Sn2AgAu3In2Bi2 (P3m1) | PBEsol (remark: doubtful: the cell and its end members may not have kept one structure) | mixing enthalpy with respect to P3m1 SnAu2InBi and P3m1 SnAg2InBi: 12.93 meV/atom